[r2SCAN meta-GGA] NiAl in I41/amd, Pt substituting for Ni, 1 in 18: lattice constant a = 3.485 Å, lattice constant c = 7.931 Å, mean distance from the doped site to its 12 nearest neighbours = 2.628 Å, change in volume per atom = 1.373 %
[r2SCAN meta-GGA] trigonal CaSi4Sr in P-3m1, No. 164: theoretical band gap = 0.00 eV